Simulation summary

r2SCAN run on CaFeO6Si2 hedenbergite, non-spin-polarized finished: theoretical Eg (direct) = 2.008 eV
PBEsol run on 4H-zinc monosulfide (P63mc, hexagonal), biaxial ε∥ = -1.6%, (0001) plane finished: theoretical Eg (direct) = 2.134 eV; vs lab value: unstrained ZnS (4H, P63mc): band gap 3.85 eV
PBE0 run on Ba2O9SrTi3 (Pmm2, orthorhombic) finished: theoretical Eg (direct) = 4.554 eV
PBE0 run on wurtzite magnesium selenide (P63mc, hexagonal) finished: theoretical Eg (direct) = 4.309 eV; vs lab value: MgSe (zinc blende, F-43m): band gap 4.05 eV (300 K)
HSE06@PBE run on SnSi5C6 (Cm), -3% biaxial strain in the (001) plane finished: theoretical Eg (direct) = 2.405 eV
LDA run on HfS2 (hafnium(IV) sulfide), ultrathin sheet, εxx = +4%, other strain components zero, x ∥ shortest lattice vector finished: theoretical Eg (direct) = 1.598 eV
PBEsol run on MgZn4Se5 (R3m) finished: theoretical Eg (direct) = 1.336 eV
HSE06@PBE run on Al2O5Sn (Cmcm, orthorhombic) finished: theoretical Eg (direct) = 5.104 eV
LDA run on PbFe2O4 (Cc), +0.75% shear strain between [010] and [001] finished: theoretical Eg (direct) = 1.578 eV
HSE03 run on NaMgF3 (Pnma), +3% uniaxial strain along [100] finished: theoretical Eg (direct) = 8.854 eV
HSE06@PBE run on GeSi5 (P3m1, trigonal), under uniaxial strain of +2% in the [0001] direction, other dimensions fixed finished: theoretical Eg (direct) = 1.894 eV
PBEsol run on ordered LaI1.5Br1.5 (P-6, hexagonal), biaxial ε∥ = -2%, (11-20) plane finished: theoretical Eg (direct) = 2.495 eV
GW (G0W0 from PBEsol) run on GaP (gallium monophosphide) (R-3m, rhombohedral) finished: theoretical Eg (direct) = 1.734 eV; vs lab value: GaP (phase not stated): smallest direct gap 2.84 eV (77 K, approximate, direct absorption edge, electroabsorption)
PBEsol run on GeO6Si2 (C222, orthorhombic), uniaxial strain ∥ [100]: -1% finished: theoretical Eg (direct) = 4.614 eV
HSE06@PBE run on ordered Sn0.25Ge0.25Si0.5O2 (Pm, monoclinic), biaxial ε∥ = -1%, (001) plane finished: theoretical Eg (direct) = 4.339 eV
r2SCAN run on Ga2InP3 (Cm, monoclinic), uniaxial strain ∥ [100]: +2.25% finished: theoretical Eg (direct) = 1.448 eV
PBE0 run on C3Si (P3m1, trigonal) finished: theoretical Eg (direct) = 5.541 eV
B3LYP run on zinc blende cadmium(II) telluride, biaxial ε∥ = +2.4%, (001) plane finished: theoretical Eg (direct) = 1.357 eV; vs lab value: unstrained CdTe (zincblende, F-43m): band gap 1.56 eV (300 K)
HSE06@PBE run on ordered W0.75Mo0.25Se2 (P-6m2, hexagonal), biaxial ε∥ = -1%, (0001) plane finished: theoretical Eg (direct) = 2.054 eV
HSE06@PBE run on HgSeTe5Zn5 (P3m1, trigonal) finished: theoretical Eg (direct) = 0.804 eV
HSE06@PBE run on Al5InN6 (Cm, monoclinic) finished: theoretical Eg (direct) = 3.916 eV
HSE06@PBE run on In2O3 (diindium trioxide) (R-3c, rhombohedral), at 15 gigapascals finished: theoretical Eg (direct) = 3.200 eV; vs lab value: In2O3 (cubic, Ia-3) at ambient pressure: band gap 2.8 eV (direct)
HSE06@PBE run on AlGa3In2N6 (Pm, monoclinic) finished: theoretical Eg (direct) = 1.592 eV
PBEsol0 run on ordered HgSe0.5Te0.5 (P3m1, trigonal), constrained to the Cd2SeTe lattice (remark: doubtful: the k-mesh, or the interpolation on it, may be too coarse) finished: theoretical Eg (direct) = 0.630 eV